DFT results

compound	symmetry	system	theory	remark	theoretical band gap [eV]
triclinic C10H10Cl2HgN6O2	P-1, no. 2	0.5 GPa	HSE06+D3	-	3.8
monoclinic NbAgS3	P21/m, no. 11	-	r2SCAN+D3(BJ)	doubtful: the gap is so narrow that the bands may be crossed or inverted	0.1